Simulation summary

V3WMo4 (space group P4/mmm) was studied in r2SCAN, where its average Bader charge of V equals 0.70 e, its average Bader charge of W equals -0.34 e and its average Bader charge of Mo equals -0.44 e.
Hf2Pt9Zr (space group P4/mmm) was studied in r2SCAN, where its average interband dielectric loss factor ε″ over the 800–2500 nm band equals 9.4.